Task: estimate the r2SCAN result for a C dangling bond with three Si neighbors and an added F atom near the 4H-SiC(11-20)/SiO2 interface (0.9 Å on the 4H-SiC side of interface 2) (remark: one site in one model; a lower structure may be missing; the passivant doesn't stay bonded at the defect; the defect moves or rebonds away from this site; its rebonding leaves an atom further out short of a bond; its depth differs with its charge; the same calculation in HSE06 missed its lab check).
Answer: position of the -1/-2 charge transition level relative to the valence-band maximum of 4H-SiC 2.42 eV

Task: estimate the transition-state theory on r²SCAN+rVV10 result for the reaction Si-CH3 + CH3OH → Si-OCH3 + CH4 of one molecule with one Si-CH3 bond in hydrogenated amorphous silicon-carbon alloy (a-SiC:H) with 42 at.% H (model composition Si40C44H60) (attack at Si in 4-fold C coordination, breaking a typical 1.89 Å bond to C, which has 3 H and 1 Si nearest neighbors and bond angles of 111°, 111° and 112° with that bond) (remark: not checked against measurements; the glass is a bond-switching model; may be several orders of magnitude too high; no tunnelling or back reaction).
Answer: log10 of the rate constant in s⁻¹ from the pre-reaction complex at 25 °C -21.5 and reaction rate per bond at 25 °C in equilibrium with a gas reservoir at 1 bar (log10 of the value in s⁻¹) -40.4

Q: What does rev-vdW-DF2//r²SCAN+rVV10 give for the reaction O-VOCl2* + NH3 → O-VOCl(NH2)* + HCl (co-reactant's ligand exchange; following O-H* + VOCl3 → O-VOCl2* + HCl; the grafted V is bonded to one O of the surface) on silanol-terminated SiO2(101) in the α-cristobalite structure, αOH = 4.9 OH/nm² (single silanols only) (1.63 nm² slab cell) (remark: not checked against measurements)?
A: The E_ads before reaction (negative = bound) is -0.83 eV, the ΔE_rxn from the separated reactants to the separated products is 0.54 eV, the overall reaction energy at the best site found, separated reactants to separated products is 0.37 eV, the energy of reaction from isolated reactants to adsorbed products, before any product desorbs is 0.07 eV and the desorption energy E_des (gaseous product) is 0.46 eV.

Q: What does PBEsol on HSE06 geometries give for the point defect Sb_{Hf} in HfSiO4 (I4_1/amd) (charge 0, spin 1/2, about D2d symmetry, nucleus: Si with 4 O at 1.62 to 1.63 Å, 3.63 Å from the atom with the most spin, mean of 4 alike) (remark: this charge is never the stable one; the isotropic part lacks core polarization)?
A: The Fermi-contact hyperfine coupling a for silicon-29 is -14.5 MHz and the axial component b of the ²⁹Si hyperfine tensor (A∥ = a + 2b) is -1.57 MHz.

Q: What does PBE0-D3(BJ)//ωB97X-D3(BJ) give for the gas-phase insertion RuCl4 + SiCl2 → Ru(SiCl3)Cl3 (remark: the same calculation in ωB97M-V missed its lab check on transition metals' reaction enthalpies; a ground state's spin is unsure)?
A: The ΔH of reaction at 298 K is -289.9 kJ mol⁻¹.

Q: What does r2SCAN give for tantalum diffusion in the Mo lattice (remark: this method missed its lab check)?
A: The Em of the substitutional Ta–Mo vacancy pair is 1.42 eV.

Task: estimate the rev-vdW-DF2//r²SCAN+rVV10 result for the reaction OH(surface) + HCl(g) → Cl(surface) + H2O(g) on Si(111), with one OH on each top Si atom, after replacing 2.6 OH per nm² by Cl (1.15 nm² cell) (remark: r2SCAN+rVV10 missed its lab check on metals).
Answer: average ΔE of reaction over the coverage range from zero to the present coverage -0.20 eV and average reaction energy from 0.9 per nm² to this coverage -0.19 eV

Q: What does ωB97M-V//ωB97X-D3(BJ) give for the gas-phase reaction Ru(dmpd)2 + C6H5OH → Ru(OC6H5)(dmpd) + Hdmpd (second reactant: a molecular model of a phenolic hydroxyl; surface modeled: an oxidised carbon mask, or a resist; Hdmpd: 2,4-dimethyl-1,3-pentadiene, dmpd: 2,4-dimethylpentadienyl)?
A: The Eckart κ(T) for the highest transition state at T = 100 °C is 1, the Eckart κ(T) for the highest transition state at T = 200 °C is 1, the Eckart κ(T) for the highest transition state at T = 300 °C is 1 and the Eckart κ(T) for the highest transition state at T = 400 °C is 1.

Q: What does HSE06 on r²SCAN+rVV10 geometries give for antipolar orthorhombic (Pbca) ZrO2 with Al on 12.5% of the cation sites and compensating vacancies on 3.12% of the O sites (clamped to the polar phase's (001) plane at -2% biaxial strain, in its own lowest orientation, one quasi-random Zr28Al4O62 cell) (remark: not checked against measurements; the polar phase is strongly distorted)?
A: The ΔE_HOMO relative to the polar Pca2_1 film, aligned at the anions is -0.06 eV and the CBM relative to the polar Pca21 film's CBM, anion-aligned is -0.22 eV.

Task: estimate the CCSD(T)//ωB97X-D3(BJ) result for the gas-phase dissociation SbCl2(NHtBu) → SbCl2 + NHtBu (remark: not checked against measurements).
Answer: D_0 2.76 eV

Task: estimate the r²SCAN+rVV10 result for a short-circuited metal-insulator-metal stack (metal: Mo(110), insulator: wurtzite Al0.67Sc0.33N(0001)) (8 cation planes thick, ordered alloy with zigzag chains of the rarer cation, bcc Mo strained to fit the film, abrupt single-domain model, with 1/3 N added for each outermost cation at its top interface, polarized away from the top interface, planes counted from the interface that the polarization points away from) (remark: not checked against measurements; an electrode reconstructed).
Answer: LDOS at EF (cation plane 1) 0.036 per eV per cation, LDOS at EF (cation plane 2) 0.0040 per eV per cation, LDOS at EF (cation plane 3) 0.00045 per eV per cation, LDOS at EF (cation plane 4) 8.6e-05 per eV per cation, LDOS at EF (cation plane 5) 0.00024 per eV per cation and LDOS at EF (cation plane 6) 0.0012 per eV per cation

Task: estimate the r2SCAN result for a Zn atom (with a share of the trapped electrons; neighbours O at 2.00, 2.08 and 2.24 Å; nearest metal Zn at 2.42 Å; 2.84 Å from the defect) at an O vacancy holding one H (charge -1; as H on metal; the missing O was bonded to 1 Ga and 2 Zn; nearest metals Ga at 1.7 Å, Zn at 2.0 Å, Zn at 2.3 Å, Zn at 2.8 Å and Ga at 3.6 Å) in amorphous Ga-Zn-O with Ga:Zn = 1:1 (remark: not checked against measurements; a learned potential made the glass; it may ionize in a larger cell; metals trap two of the electrons; without the cell's charged background, about 0.2 eV higher per unit of positive charge; with the core hole its sign may differ).
Answer: Zn 1s BE shift (initial state only) vs. mean Zn BE of the defect-free film 0.36 eV and initial-state Zn 1s core-level binding energy shift relative to the same atom in the defect-free structure 0.25 eV